Computed values

NiAu2Cu in Pmmm by WC => density of states within about 0.2 eV of the Fermi energy 0.518 states/eV per atom, Fermi velocity averaged over the Fermi surface 5.222 10⁵ m/s
SnHfSe₂Te₂ in P3̄m1, no. 164, uniaxial strain ε = -1.2% along [0001] by rev-vdW-DF2 => density of states within about 0.2 eV of the Fermi energy 0.176 states/eV per atom, strain energy per atom 0.493 meV atom⁻¹, σ_uniaxial (tensile > 0) -0.375 GPa
In₄N₂PAs in P3m1, no. 156 by MS1 => density of states within about 0.2 eV of the Fermi energy 0.092 states/eV per atom
AgLaTe in P4/nmm, no. 129 by HISS => density of states within about 0.2 eV of the Fermi energy 0.219 states/eV per atom